crystal; space group; system; functional; work function [eV]
Sn₂Pb₂Ga (100) surface; P2/c, #13; film thickness 12.2 Å; LDA; 3.86
VHfN₂ (112̄0) surface; P6̄m2, #187; film thickness 8.8 Å; PBE; 3.77
Sc2YN3; P-3m1; (10-10) surface, 11.3 Å film; PBEsol; 3.64
ZrTe2; P-3m1; sheet, 4 layers; r2SCAN+D3(BJ)+SOC; 4.93
AlB₄As₅ (112̄0) surface; R3m, #160; film thickness 5.3 Å; PBEsol; 5.36
Al₂Ru (110) surface; I4/mmm, #139; film thickness 4.4 Å; PBEsol; 4.60
HfSeTe; -; freestanding sheet, +2% in-plane biaxial strain; PBE; 4.69
MoWTa (010) surface; Fmm2, #42; film thickness 6.9 Å; PBE; 4.76